We ran DFT-PBEsol on delafossite YCuO2 (R-3m) and found that its elastic modulus C$_{33}$ is 290.5 GPa, its elastic modulus C$_{44}$ is 13.56 GPa and its Hill-averaged Poisson ratio is 0.376.
When trigonal Nb$_{2}$TaC$_{3}$ (P$\bar{3}$m1) is calculated with DFT-PBEsol, the elastic modulus C$_{33}$ is 560.8 GPa, the elastic modulus C$_{44}$ is 260.0 GPa, the Drude ħω_p (rms average over x, y and z) is 7.136 eV, the unscreened plasma energy in the basal plane is 7.169 eV, the c-axis Drude plasma frequency is 7.068 eV and the direction-averaged ρλ is 7.913 10⁻¹⁶ Ω m².